Simulation summary

alpha-quartz SiO2 (P3221), Ge on Si's site next to interstitial F, charge 0, spin 1/2, about C1 symmetry, nucleus: Ge with 4 O at 1.72 to 1.97 Å and 1 F at 1.82 Å, part of the defect, 1.97 Å from the atom with the most spin by PBEsol on HSE06 geometries (remark: HSE06, which gave the structure, may spread the hole too far) -> nuclear quadrupole coupling constant CQ of ⁷³Ge -33.2 MHz, spin density integrated over the atom's Voronoi cell -0.008 electrons
reactant complex of the gas-phase reaction HfCpCl3 + SiF(OSiH3)3 → HfCl3F + Si(OSiH3)3(cyclo[CHCHCHCHCH]), singlet; second reactant: a molecular model of a fluoride; surface modeled: silica by ωB97X-D3(BJ) -> entropy relative to the separated reactants at 298 K and 1 bar -191.6 J/(mol K), Hirshfeld partial charge summed over the first reactant's atoms 0.07 e